First-principles data

| Formula | Symmetry | System | measured | Method | Remark | Result |
|---|---|---|---|---|---|---|
| IrSiSe$_{3}$ | R$\bar{3}$, #148 | - | - | the study of doping limits (r²SCAN+rVV10, against HSE06's band edges) | - | p-type doping limit above the valence-band top 0.64 eV; n-type doping limit below the conduction-band bottom 1.09 eV |
| AgCu3I4 | R3m | (11-20) surface | - | r2SCAN meta-GGA | - | ionization energy 5.00 eV |
| Ag$_{8}$GeS$_{6}$ (100) surface | Pna2$_{1}$, #33 | - | - | r2SCAN meta-GGA | - | surface energy 0.29 J/m² |
| BaSrSi$_{2}$N$_{4}$ | Pbca, #61 | - | - | r²SCAN+rVV10 | - | volume 13.6 Å³ per atom |
| Cd2ZnBeTe4 | I-42m | - | - | r2SCAN meta-GGA | - | density 5.59 g/cm³; cohesive energy 2.57 eV/atom |
| Ba$_{2}$Zr$_{2}$Al$_{7}$Bi | P$\bar{3}$m1, #164 | - | - | r2SCAN meta-GGA | - | bulk modulus 44 GPa |
| Cs$_{2}$SrTaO$_{4}$F | Cmcm, #63 | - | - | DD-RSH-CAM with spin-orbit coupling | - | calculated excess of the least direct gap over the band gap by DD-RSH-CAM 0.00 eV |
| CsSr$_{5}$N$_{10}$ | P4/nmm, #129 | - | - | r²SCAN+rVV10 | - | elongation of the equilibrium shape 1; flatness of the equilibrium shape 7.86; share of the equilibrium shape on its main form of face 80 %; formation energy of a 5 nm particle -0.615 eV per atom |
| ZnTiN2 | Pm | - | - | r²SCAN+rVV10 | - | magnetic moment 0.00 μB per atom |
| CaBiO(CO$_{3}$)F | Pcca, #54 | - | CaBiO(CO3)F (kettnerite, P4/nmm): density 5.8 g/cm³ (specific gravity) | r2SCAN meta-GGA | - | density 5.86 g/cm³; energy above competing phases -10 meV/atom; cohesive energy 5.29 eV/atom |
| SrNb$_{4}$C$_{4}$ | I4/m, #87 | - | - | r2SCAN meta-GGA | - | volume 14.4 Å³ per atom |
| BaCa$_{2}$Ru$_{2}$O$_{7}$ (001) surface | P4$_{2}$/mnm, #136 | - | - | RPBE | - | adsorption energy of H by RPBE -0.47 eV; adsorption energy of OH by RPBE 0.18 eV; adsorption energy of H less that of OH by RPBE -0.65 eV |
| Cs$_{3}$Mo$_{2}$N$_{5}$ | I4$_{1}$, #80 | - | - | HSE06 hybrid DFT | - | calculated least direct gap 2.51 eV |
| K5DyO4 | Pmmn | - | - | HSE06 hybrid DFT | 4f levels left out | calculated band gap 3.46 eV |
| In$_{3}$TiSe$_{3}$S$_{2}$ | Pm, #6 | - | - | r²SCAN+rVV10 | the magnetic order is undecided | magnetic moment 0.08 μB per atom |
| CaZr$_{20}$Nb$_{6}$N$_{27}$ | C2/m, #12 | - | - | r2SCAN meta-GGA | - | bulk modulus 266 GPa |
| TlNdO$_{3}$ | Ibca, #73 | - | - | r2SCAN meta-GGA | - | density 8.13 g/cm³; energy above competing phases 93 meV/atom |
| Cs$_{3}$Pt$_{2}$ | R$\bar{3}$, #148 | - | - | r²SCAN+rVV10 | - | bulk modulus 10 GPa |
| Cd$_{2}$Zr$_{3}$O$_{8}$ (100) surface | C2/m, #12 | - | - | the study of adsorption in HSE06 (starting from r²SCAN's structures) | - | adsorption energy of F by HSE06 2.55 eV |
| SrHfN$_{2}$ | P4/nmm, #129 | start: r²SCAN, carriers: holes | - | G0W0 from r²SCAN, with spin-orbit coupling where it matters, averaged at 300 K, over all directions | - | mean hole mass by G0W0 0.66 mₑ |
| Li4Cu2SbAsS8 | Cm | (110) surface | - | r2SCAN meta-GGA | - | surface energy 0.26 J/m² |
| CdAl$_{2}$SiP$_{4}$ | I$\bar{4}$, #82 | - | - | DD-r²SCANH with spin-orbit coupling | - | excess of the least direct gap over the band gap by DD-r2SCANH 0.00 eV |
| Tl2WO4 | P-3m1 | (0001) surface, another cut | - | r²SCAN+rVV10 | may be polar | surface energy 0.48 J/m² |
| WPt$_{3}$ (001) surface | C2/m, #12 | - | - | r2SCAN meta-GGA | - | surface energy 2.41 J/m² |
| Y$_{7}$ScO$_{12}$ | C2/c, #15 | - | - | HSE06 hybrid DFT | - | formation energy -3.71 eV per atom |
| Hf$_{5}$InB$_{8}$Bi | P3m1, #156 | - | - | r2SCAN meta-GGA | - | volume 13.0 Å³ per atom |
| TeS2 | P-3m1 | (0001) surface | - | r²SCAN+rVV10 | - | ionization energy 6.14 eV |
| Th3CO4 | R-3m | - | - | r2SCAN meta-GGA | - | electronic permittivity by r2SCAN 6.58 |
| CsBa2AgHg2Te2Se2F2 | Cm | (010) surface | - | r²SCAN+rVV10 | perhaps lowered by a distortion | surface energy 0.75 J/m² |
| Re8OsSiAs20 | C2/m | (110) surface | - | r²SCAN+rVV10 | - | surface energy 1.18 J/m² |
| Cs$_{2}$Sc$_{4}$O$_{7}$ | Cmc2$_{1}$, #36 | - | - | r²SCAN+rVV10 | - | volume 15.3 Å³ per atom |
| LiTa3S6 | P6322 | - | - | r2SCAN meta-GGA | - | shear modulus 37 GPa; Young's modulus 90 GPa |